First-principles data

Compound	Space group	lab value	Functional	Computed Eg [eV]
Na2CuSb	Cmcm	-	hybrid DFT (HSE06)	0.98
NaCaSb	P-62m	-	hybrid DFT (HSE06)	1.51
Tl2ZrTeO6	R3	-	hybrid DFT (HSE06)	3.07
GeSi2O6	C2/c	-	hybrid DFT (HSE06)	6.56
BeF2	Cmcm	-	r2SCAN+rVV10	8.87
Tl2OsO5	P63/m	-	DFT (r2SCAN)	1.08
HgW7Si14N28	P-6	-	hybrid DFT (HSE06)	2.68
InGeTe	R-3m	-	r2SCAN+rVV10	0.00
NaZn2Ta2F15	R-3c	-	hybrid DFT (HSE06)	6.34
defect chalcopyrite CoGa2S4	-	-	hybrid DFT (HSE06)	3.05
SrSnAs2	Fdd2	-	r2SCANh	1.50
K2HgTe	Fm-3m	-	hybrid DFT (HSE06)	2.38
Li3Ca2PN4	P-3m1	-	DD-RSH-CAM	3.37
AgTe	P-42_1m	AgTe (orthorhombic, Pnma): band gap = 0.73 eV	r2SCAN+D4	0.00
Zn3Rh2GeO8	C2/m	-	DFT (r2SCAN)	1.24
ThSbSe	P4/nmm	-	DFT (r2SCAN)	0.00
Ta2Si3N6	R-3m	-	hybrid DFT (HSE06)	1.84
Sc4O3N2	Cmcm	-	hybrid DFT (HSE06)	2.13
KTi18Ga6C9O6	P-31m	-	DFT (r2SCAN)	0.00
Tl31Bi(P2O7)8	Cm	-	hybrid DFT (HSE06)	1.58
NaLi5Cu4Be5Sn4SiS20	I-4	-	r2SCANh	2.68
CaHf3N4	R-3m	-	DFT (r2SCAN)	0.00
Li2C6(CO3)	P-3c1	-	hybrid DFT (HSE06)	0.13
HfGeO4	I4_1/a	-	hybrid DFT (HSE06)	6.18